DFT results

formula  system  theory  lattice constant a [Å]  mean distance from the doped site to its 6 nearest neighbours [Å]  change in volume per atom [%]
cubic perovskite CsCdF3  point defect Al_Cd, 14.3% Al doping  DFT-PBEsol  4.440  1.859  -1.146